Task: estimate the r²SCAN result for Hf substituting for Al (Hf_{Al}) in ordered In0.25Al0.75As in No. 215 (ordered phase of the alloy).
Answer: distance from the Hf atom to its nearest neighbour, As (charge 0) 2.59 Å and displacement of the Hf atom from the lattice site (charge 0) 0.01 Å